Computed values

Calculations on alpha-nitrogen(IV) oxide with HSE06+D3(BJ) yield a theoretical energy gap of 4.59 eV.
Calculations on Cd5SeTe4 (I-4m2) with HSE06 yield an average volume per atom of 34.0 Å^3/atom.
With PBEsol+D3(BJ), we obtain for Cu3BiTe4 (P-43m) a density of states within about 0.2 eV of the Fermi energy of 0.692 states/eV per atom.
Calculations on a freestanding sheet of SnMgSSe (+0.75% biaxial strain in its plane) with WC (remark: doubtful) yield a conduction band minimum below the vacuum level of 4.36 eV.